## Cs2CoO3 (space group Cmcm)
r2SCAN+U results
density: 4.61 g/cm³
energy above competing phases: 19 meV/atom

## monoclinic K$_{2}$HgZn$_{2}$GeTe$_{6}$ (space group C2/c)
r2SCAN+rVV10 results
bulk modulus: 22 GPa

## trigonal MoTc$_{2}$ (space group P-3m1)
r2SCAN+rVV10 results
magnetic moment: 0.00 μB/atom

## cubic Na$_{4}$Li$_{8}$Sn$_{3}$Bi (space group Pm-3m)
r²SCAN results
volume: 20.6 Å³/atom